DFT results

| formula | theory | result |
|---|---|---|
| P6_3/mmc Na3Sb(0001)/P6_3/mmc MoTe2(0001) junction | r²SCAN+rVV10 with HSE06 band edges | ΔEv (Na3Sb relative to MoTe2) 0.938 eV; ΔEc (Na3Sb relative to MoTe2) 0.617 eV |
| P6_3mc BeO(0001)A/P2_1 Te2O5(001) junction | r²SCAN+rVV10 with HSE06 band edges | ΔEv (BeO relative to Te2O5) -1.80 eV; ΔEc (BeO relative to Te2O5) 4.46 eV |
| Pm-3m K3OI(100)/P-3m1 Ge2As2Te5(0001) junction | r²SCAN+rVV10 with HSE06 band edges | ΔEv (K3OI relative to Ge2As2Te5) -0.276 eV; ΔEc (K3OI relative to Ge2As2Te5) 1.63 eV |
| I4/mmm Ca2ZnN2(001)/Pm-3m CsPbF3(100) junction | r²SCAN+rVV10 with HSE06 band edges | ΔEv (Ca2ZnN2 relative to CsPbF3) 1.10 eV; ΔEc (Ca2ZnN2 relative to CsPbF3) -0.0632 eV |
| Fm-3m CaS(100)/P4/nmm LaOF(001) junction, coincidence cell 2 | r²SCAN+rVV10 with HSE06 band edges | ΔEv (CaS relative to LaOF) 1.59 eV; ΔEc (CaS relative to LaOF) -1.41 eV |
| P2/c InNbO4(010)/I-42d CuInSe2(101) junction, coincidence cell 2 | r²SCAN+rVV10 with HSE06 band edges | ΔEv (InNbO4 relative to CuInSe2) -2.14 eV; ΔEc (InNbO4 relative to CuInSe2) 1.99 eV |
| Pnnm RuSb2(110) on F-43m AlSb(110) | r²SCAN+rVV10 with HSE06 band edges | ΔEv (RuSb2 relative to AlSb) -0.0827 eV; ΔEc (RuSb2 relative to AlSb) -1.12 eV |
| F-43m ZnSe(100) on R-3m LaCuO2(01-12) | r²SCAN+rVV10 with HSE06 band edges | ΔEv (ZnSe relative to LaCuO2) 1.02 eV; ΔEc (ZnSe relative to LaCuO2) -0.460 eV |
| F-43m ZnS(110) on R3c LiTaO3(11-20) | r²SCAN+rVV10 with HSE06 band edges | ΔEv (ZnS relative to LiTaO3) 2.27 eV; ΔEc (ZnS relative to LiTaO3) 0.435 eV |
| Fm-3m KCl(100) on P42/mnm SnO2(100) | r²SCAN+rVV10 with HSE06 band edges | ΔEv (KCl relative to SnO2) 0.283 eV; ΔEc (KCl relative to SnO2) 4.02 eV |
| Fm-3m RbF(100)/Cmcm Ta3N5(001) junction | r²SCAN+rVV10 with HSE06 band edges | ΔEv (RbF relative to Ta3N5) -4.08 eV; ΔEc (RbF relative to Ta3N5) 1.43 eV |
| P212121 Rb2S5(001) on P63mc CdS(10-10) | r²SCAN+rVV10 with HSE06 band edges | ΔEv (Rb2S5 relative to CdS) 0.255 eV; ΔEc (Rb2S5 relative to CdS) 0.820 eV |
| I-43d Sc4C3(110) on Pm-3m CsCl(110) | r²SCAN+rVV10 with HSE06 band edges | ΔEv (Sc4C3 relative to CsCl) 6.09 eV; ΔEc (Sc4C3 relative to CsCl) 0.467 eV |
| Fm-3m MgO(100)/I4_1/amd BaCu2O2(101) junction | r²SCAN+rVV10 with HSE06 band edges | ΔEv (MgO relative to BaCu2O2) -1.28 eV; ΔEc (MgO relative to BaCu2O2) 2.83 eV |
| P-3m1 MgI2(0001) on C2/m Ga2O3(100) | r²SCAN+rVV10 with HSE06 band edges | ΔEv (MgI2 relative to Ga2O3) 1.25 eV; ΔEc (MgI2 relative to Ga2O3) 1.22 eV |
| F-43m GaSb(100)/P-3m1 ZrS2(0001) junction | r²SCAN+rVV10 with HSE06 band edges | ΔEv (GaSb relative to ZrS2) 1.60 eV; ΔEc (GaSb relative to ZrS2) 0.540 eV |